With PBEsol, we obtain for W2GeSi3 (Cmmm) a density of states within about 0.4 eV of the Fermi level of 0.162 states/eV per atom.